InGaZnO4 (amorphous, quench rate = 270 K/ps), O atom (bonded to 2 In and 1 Ga; 3.37 Å from the defect) at interstitial H (charge -1; as H on metal; nearest metals Zn at 1.6 Å, In at 1.8 Å, Zn at 3.0 Å, Ga at 3.2 Å and In at 3.3 Å); LAK on r²SCAN geometries (remark: such values missed their lab check; a learned potential made the glass; usually not the lowest form at this charge; includes a lasting rearrangement of the glass); ¹⁷O quadrupole coupling constant (C_Q): 5.44 MHz